Simulation summary

Formula & Space group & Theory & Enthalpy of formation [eV/atom] \\
\hline
SrCa$_{12}$Zn$_6$ intermetallic & Im-3, cubic & r2SCAN meta-GGA & -0.1 \\
hafnium manganese germanide (Hf$_2$Mn$_3$Ge) & R-3m, rhombohedral & r2SCAN meta-GGA & -0.3 \\